Simulation summary

Within PBE0-D3(BJ) on r2SCAN+rVV10 geometries, one He atom in MgSiO₃ in the amorphous state (at one cell's bottleneck, in a ring of 3 Mg, 1 Si and 4 O atoms, centred 2.02 Å from the nearest atom of the undisturbed glass, closest contact He to O 2.15 Å) (remark: not checked against measurements; a learned potential made the glass) is found to have a barrier to permeation (highest point of the easiest path through the glass, relative to the free gas) of 0.75 eV and a barrier to diffusion (highest point of the easiest path through the glass, relative to the lowest site) of 0.73 eV. One HF molecule in glassy SiO_x at x = 1.75 (Si₄₀O₇₀ structural model) (at one cell's bottleneck, in a ring of 8 Si and 7 O atoms, centred 2.09 Å from the nearest atom of the undisturbed glass, closest contact H to O 1.57 Å) was studied in r2SCAN+rVV10 (remark: not checked against measurements; the glass is a bond-switching model; one of the path's saddles is unconfirmed, so the barrier may be too low), where its barrier to permeation (highest point of the easiest path through the glass, relative to the free gas) equals 0.16 eV, its barrier to diffusion (highest point of the easiest path through the glass, relative to the lowest site) equals 0.73 eV and its zero-point correction to the barrier to permeation equals 0.08 eV. One He atom in amorphous GeSe2 (at one cell's bottleneck, centred 2.46 Å from the nearest atom of the undisturbed glass, closest contact He to Se 2.82 Å) was studied in r2SCAN+rVV10 (remark: not checked against measurements; a learned potential made the glass), where its barrier to permeation (highest point of the easiest path through the glass, relative to the free gas) equals 0.24 eV, its barrier to diffusion (highest point of the easiest path through the glass, relative to the lowest site) equals 0.26 eV and its zero-point correction to the barrier to permeation equals 0.03 eV. Within r2SCAN on r2SCAN+rVV10 geometries, one H2 molecule in Na₂Si₂O₅ in the amorphous state (at one cell's bottleneck, in a ring of 2 Na, 3 Si and 5 O atoms, centred 1.74 Å from the nearest atom of the undisturbed glass, closest contact H to O 2.01 Å) (remark: not checked against measurements; a learned potential made the glass; bonds of the glass change) is found to have a barrier to permeation (highest point of the easiest path through the glass, relative to the free gas) of 0.70 eV and a barrier to diffusion (highest point of the easiest path through the glass, relative to the lowest site) of 0.75 eV. One He atom in GeSe in the amorphous state was studied in r2SCAN on r2SCAN+rVV10 geometries (remark: not checked against measurements; a learned potential made the glass), where its barrier to permeation (highest point of the easiest path through the glass, relative to the free gas, median over 5 cells) equals 0.69 eV and its barrier to diffusion (highest point of the easiest path through the glass, relative to the lowest site, median over 5 cells) equals 0.58 eV. One Ar atom in LaAlO₃ in the amorphous state (at one cell's bottleneck, in a ring of 1 Al, 4 La and 5 O atoms, centred 1.65 Å from the nearest atom of the undisturbed glass, closest contact Ar to O 2.60 Å) was studied in r2SCAN+rVV10 (remark: not checked against measurements; a learned potential made the glass; bonds of the glass change), where its barrier to permeation (highest point of the easiest path through the glass, relative to the free gas) equals 2.62 eV, its barrier to diffusion (highest point of the easiest path through the glass, relative to the lowest site) equals 1.82 eV and its zero-point correction to the barrier to permeation equals 0.03 eV. Within r2SCAN on r2SCAN+rVV10 geometries, one HF molecule in borosilicate glass with four B to 15 Si (modelled as Si30B8O72) (at one cell's bottleneck, in a ring of 6 Si, 2 B and 8 O atoms, centred 2.03 Å from the nearest atom of the undisturbed glass, closest contact H to O 1.54 Å) (remark: not checked against measurements; the glass is a bond-switching model) is found to have a barrier to permeation (highest point of the easiest path through the glass, relative to the free gas) of 0.25 eV and a barrier to diffusion (highest point of the easiest path through the glass, relative to the lowest site) of 0.67 eV. One He atom in In₂O₃ in the amorphous state (at one cell's bottleneck, in a ring of 4 In and 4 O atoms, centred 1.68 Å from the nearest atom of the undisturbed glass, closest contact He to O 2.03 Å) was studied in r2SCAN+rVV10 (remark: not checked against measurements; a learned potential made the glass; a lower path may be missing), where its barrier to permeation (highest point of the easiest path through the glass, relative to the free gas) equals 2.00 eV, its barrier to diffusion (highest point of the easiest path through the glass, relative to the lowest site) equals 1.53 eV and its zero-point correction to the barrier to permeation equals 0.09 eV. One Kr atom in Al₃O₃N in the amorphous state (bottleneck of one cell, d(center–nearest atom) = 1.16 Å in the unperturbed host, guest–host d_min = 2.45 Å for Kr···Al) was studied in PBE0-D3(BJ) on r2SCAN+rVV10 geometries (remark: not checked against measurements; a learned potential made the glass; bonds of the glass change; the gas only turns or shifts at the saddle; a lower path may be missing), where its barrier to permeation (highest point of the easiest path through the glass, relative to the free gas) equals 6.29 eV and its barrier to diffusion (highest point of the easiest path through the glass, relative to the lowest site) equals 4.39 eV. Within PBE0-D3(BJ) on r2SCAN+rVV10 geometries, one NH3 molecule in hydrogenated a-SiCN containing 21 atom % H (Si₄₆N₃₂C₂₆H₂₈ supercell) (at one cell's bottleneck, in a ring of 10 Si, 6 C and 4 N atoms, centred 1.79 Å from the nearest atom of the undisturbed glass, closest contact H to N 1.85 Å) (remark: not checked against measurements; the glass is a bond-switching model; for the intact gas, which may also react with the glass) is found to have a barrier to permeation (highest point of the easiest path through the glass, relative to the free gas) of 0.31 eV. One H2O molecule in amorphous Y2Si2O7 (at one cell's bottleneck, in a ring of 3 Y, 3 Si and 6 O atoms, centred 1.67 Å from the nearest atom of the undisturbed glass, closest contact H to O 1.72 Å) was studied in r2SCAN+rVV10 (remark: not checked against measurements; a learned potential made the glass; for the intact gas, which may also react with the glass; a lower path may be missing), where its barrier to permeation (highest point of the easiest path through the glass, relative to the free gas) equals 1.22 eV, its barrier to diffusion (highest point of the easiest path through the glass, relative to the lowest site) equals 2.96 eV and its zero-point correction to the barrier to permeation equals 0.13 eV. Within PBE0-D3(BJ) on r2SCAN+rVV10 geometries, one Ar atom in amorphous MgAl2O4 (remark: not checked against measurements; a learned potential made the glass; in some cells a lower path may be missing) is found to have a barrier to permeation (highest point of the easiest path through the glass, relative to the free gas, median over 5 cells) of 4.42 eV and a barrier to diffusion (highest point of the easiest path through the glass, relative to the lowest site, median over 5 cells) of 3.36 eV. Within r2SCAN on r2SCAN+rVV10 geometries, one H2O molecule in GeO₂ in the amorphous state (remark: not checked against measurements; a learned potential made the glass; in some cells what the saddle joins is unconfirmed, or one of the path's saddles is unconfirmed, so the barrier may be too low, or a lower path may be missing, or the gas only turns or shifts at the saddle) is found to have a barrier to permeation (highest point of the easiest path through the glass, relative to the free gas, median over 5 cells) of 0.02 eV and a barrier to diffusion (highest point of the easiest path through the glass, relative to the lowest site, median over 5 cells) of 0.76 eV. One NH3 molecule in GeS₂ in the amorphous state (bottleneck of one cell, d(center–nearest atom) = 2.59 Å in the unperturbed host, guest–host d_min = 2.41 Å for H···S) was studied in PBE0-D3(BJ) on r2SCAN+rVV10 geometries (remark: not checked against measurements; a learned potential made the glass; one of the path's saddles is unconfirmed, so the barrier may be too low; a lower path may be missing), where its barrier to permeation (highest point of the easiest path through the glass, relative to the free gas) equals 0.09 eV and its barrier to diffusion (highest point of the easiest path through the glass, relative to the lowest site) equals 1.10 eV. One CH4 molecule in amorphous hydrogenated silicon with 10 at.% hydrogen content (simulated as H₁₂Si₁₀₈) (at one cell's bottleneck, in a ring of 10 Si atoms, centred 2.05 Å from the nearest atom of the undisturbed glass, closest contact H to Si 1.78 Å) was studied in rev-vdW-DF2 on r2SCAN+rVV10 geometries (remark: not checked against measurements; a learned potential made the glass; bonds of the glass change; a lower path may be missing), where its barrier to permeation (highest point of the easiest path through the glass, relative to the free gas) equals 4.75 eV and its barrier to diffusion (highest point of the easiest path through the glass, relative to the lowest site) equals 4.92 eV. One CO molecule in TiSi₂O₆ in the amorphous state (at one cell's bottleneck, in a ring of 2 Ti, 4 Si and 6 O atoms, centred 1.91 Å from the nearest atom of the undisturbed glass, closest contact O to O 2.55 Å) was studied in PBE0-D3(BJ) on r2SCAN+rVV10 geometries (remark: not checked against measurements; a learned potential made the glass), where its barrier to permeation (highest point of the easiest path through the glass, relative to the free gas) equals 1.02 eV. One NH3 molecule in Si-rich hydrogenated amorphous silicon nitride (a-SiN:H, 13 at.% H, Si₅₂N₅₆H₁₆ supercell) (bottleneck of one cell, d(center–nearest atom) = 1.72 Å in the unperturbed host, guest–host d_min = 1.77 Å for N···Si) was studied in PBE0-D3(BJ) on r2SCAN+rVV10 geometries (remark: not checked against measurements; the glass is a bond-switching model; bonds of the glass change; for the intact gas, which may also react with the glass; the gas reacts beyond the saddle; a lower path may be missing), where its barrier to permeation (highest point of the easiest path through the glass, relative to the free gas) equals 3.02 eV and its barrier to diffusion (highest point of the easiest path through the glass, relative to the lowest site) equals 1.25 eV. Within PBE0-D3(BJ) on r2SCAN+rVV10 geometries, one N2 molecule in As₂Se₃ in the amorphous state (remark: not checked against measurements; a learned potential made the glass; in some cells one of the path's saddles is unconfirmed, so the barrier may be too low, or a lower path may be missing, or the top is approximate, as no saddle converged, or what the saddle joins is unconfirmed, or the barrier is only a lower bound for its path) is found to have a barrier to permeation (highest point of the easiest path through the glass, relative to the free gas, median over 5 cells) of 0.86 eV and a barrier to diffusion (highest point of the easiest path through the glass, relative to the lowest site, median over 5 cells) of 0.98 eV. Within r2SCAN+rVV10, one Ne atom in Ga₂O₃ in the amorphous state (remark: not checked against measurements; a learned potential made the glass; in some cells the barrier is only a lower bound for its path, or one of the path's saddles is unconfirmed, so the barrier may be too low, or a lower path may be missing) is found to have a barrier to permeation (highest point of the easiest path through the glass, relative to the free gas, median over 5 cells) of 2.30 eV, a barrier to permeation with zero-point energy (highest point of the easiest path through the glass, relative to the free gas, median over 5 cells) of 2.34 eV, a barrier to diffusion (highest point of the easiest path through the glass, relative to the lowest site, median over 5 cells) of 2.29 eV and a barrier to diffusion with zero-point energy (highest point of the easiest path through the glass, relative to the lowest site, median over 5 cells) of 2.30 eV. Within PBE0-D3(BJ) on r2SCAN+rVV10 geometries, one H2 molecule in La₂Si₂O₇ in the amorphous state (at one cell's bottleneck, in a ring of 2 La, 4 Si and 6 O atoms, centred 1.79 Å from the nearest atom of the undisturbed glass, closest contact H to O 2.05 Å) (remark: not checked against measurements; a learned potential made the glass; bonds of the glass change) is found to have a barrier to permeation (highest point of the easiest path through the glass, relative to the free gas) of 0.70 eV and a barrier to diffusion (highest point of the easiest path through the glass, relative to the lowest site) of 0.81 eV. Within rev-vdW-DF2 on r2SCAN+rVV10 geometries, one He atom in Ta₃N₅ in the amorphous state (remark: not checked against measurements; a learned potential made the glass) is found to have a barrier to permeation (highest point of the easiest path through the glass, relative to the free gas, median over 5 cells) of 1.86 eV. Within rev-vdW-DF2 on r2SCAN+rVV10 geometries, one H2O molecule in Nb₂O₅ in the amorphous state (at one cell's bottleneck, in a ring of 5 Nb and 5 O atoms, centred 1.65 Å from the nearest atom of the undisturbed glass, closest contact H to O 2.17 Å) (remark: not checked against measurements; a learned potential made the glass; bonds of the glass change; for the intact gas, which may also react with the glass; one of the path's saddles is unconfirmed, so the barrier may be too low; a lower path may be missing) is found to have a barrier to permeation (highest point of the easiest path through the glass, relative to the free gas) of 0.55 eV and a barrier to diffusion (highest point of the easiest path through the glass, relative to the lowest site) of 1.31 eV. One N2 molecule in Hf₂Si₂O₅N₂ in the amorphous state (bottleneck of one cell, d(center–nearest atom) = 1.81 Å in the unperturbed host, guest–host d_min = 2.11 Å for N···Hf) was studied in rev-vdW-DF2 on r2SCAN+rVV10 geometries (remark: not checked against measurements; a learned potential made the glass; bonds of the glass change; for the intact gas, which may also react with the glass), where its barrier to permeation (highest point of the easiest path through the glass, relative to the free gas) equals 3.99 eV and its barrier to diffusion (highest point of the easiest path through the glass, relative to the lowest site) equals 3.00 eV. Within PBE0-D3(BJ) on r2SCAN+rVV10 geometries, one H2 molecule in amorphous ZrSiO4 (at one cell's bottleneck, in a ring of 5 Zr, 4 Si and 9 O atoms, centred 2.04 Å from the nearest atom of the undisturbed glass, closest contact H to O 2.17 Å) (remark: not checked against measurements; a learned potential made the glass) is found to have a barrier to permeation (highest point of the easiest path through the glass, relative to the free gas) of 0.62 eV and a barrier to diffusion (highest point of the easiest path through the glass, relative to the lowest site) of 0.73 eV. One He atom in amorphous Sc2O3 (at one cell's bottleneck, in a ring of 5 Sc and 5 O atoms, centred 1.62 Å from the nearest atom of the undisturbed glass, closest contact He to O 2.03 Å) was studied in rev-vdW-DF2 on r2SCAN+rVV10 geometries (remark: not checked against measurements; a learned potential made the glass; bonds of the glass change), where its barrier to permeation (highest point of the easiest path through the glass, relative to the free gas) equals 1.75 eV and its barrier to diffusion (highest point of the easiest path through the glass, relative to the lowest site) equals 1.15 eV. Within r2SCAN on r2SCAN+rVV10 geometries, one NO molecule in organosilicate glass (SiCOH) with CH3/Si = 1 (Si₂₂C₂₂O₃₃H₆₆ model) (bottleneck of one cell, d(center–nearest atom) = 1.68 Å in the unperturbed host, guest–host d_min = 2.50 Å for O···H) (remark: not checked against measurements; the glass is a bond-switching model; the search can miss sites where the gas takes an electron or reacts; what the saddle joins is unconfirmed; one of the path's saddles is unconfirmed, so the barrier may be too low; a lower path may be missing; the top is approximate, as no saddle converged) is found to have a barrier to permeation (highest point of the easiest path through the glass, relative to the free gas) of 0.24 eV and a barrier to diffusion (highest point of the easiest path through the glass, relative to the lowest site) of 0.34 eV. One triplet O2 molecule in CaMgSi₂O₆ in the amorphous state was studied in r2SCAN+rVV10 (remark: not checked against measurements; a learned potential made the glass; the search can miss sites where the gas takes an electron or reacts; in some cells a lower path may be missing, or what the saddle joins is unconfirmed, or one of the path's saddles is unconfirmed, so the barrier may be too low, or the top is approximate, as no saddle converged), where its barrier to permeation (highest point of the easiest path through the glass, relative to the free gas, median over 5 cells) equals 1.51 eV, its barrier to permeation with zero-point energy (highest point of the easiest path through the glass, relative to the free gas, median over 5 cells) equals 1.55 eV, its barrier to diffusion (highest point of the easiest path through the glass, relative to the lowest site, median over 5 cells) equals 1.58 eV and its barrier to diffusion with zero-point energy (highest point of the easiest path through the glass, relative to the lowest site, median over 5 cells) equals 1.60 eV.